Computed values

Within r2SCAN, Ga-vacancy defect near the interface of a pseudomorphically strained In<sub>0.5</sub>Ga<sub>0.5</sub>As epilayer on InP(001) (5.2 Å into the In0.5Ga0.5As from interface 1, at a site bonded to 4 As, Fermi level at the VBM of In0.5Ga0.5As, against α-Ga) (remark: one site in one model; the defect moves or rebonds away from this site; not converged with the cell's size; not checked against measurements) is found to have a defect formation energy E<sub>f</sub> for q = +1 of 2.81 eV.
cyclo-CH<sub>2</sub>CH<sub>2</sub>CH<sub>2</sub>CH<sub>2</sub>CH<sub>2</sub>CH_ads at the Rh(100) surface was studied in RPBE//rev-vdW-DF2 (remark: the same calculation in rev-vdW-DF2 missed its lab check), where its formation energy referenced to gas-phase CH<sub>4</sub> and H<sub>2</sub> equals 5.79 eV.
CH3NH adsorbed on Al-terminated D023-ZrAl3(110) was studied in RPBE//rev-vdW-DF2 (remark: the same calculation in rev-vdW-DF2 missed its lab check), where its formation energy relative to CH<sub>4</sub>(g), NH<sub>3</sub>(g) and H<sub>2</sub>(g) equals 0.05 eV.
AlCpI adsorbed on Al/Cu-terminated η2-CuAl(001) (axes b < c < a) was studied in rev-vdW-DF2 (remark: this method missed its lab check; an adsorbate has partly split), where its reaction energy to form it from solid aluminum and gaseous CH<sub>4</sub>, HI and H<sub>2</sub> equals 3.49 eV.